- Ta2NbN3 (space group P3, #143), Pb substitutional on Nb (3-fold site), 1 in 6: r2SCAN meta-GGA (remark: doubtful: it includes the strain energy of another functional's geometry) ΔE_sub 5.8 eV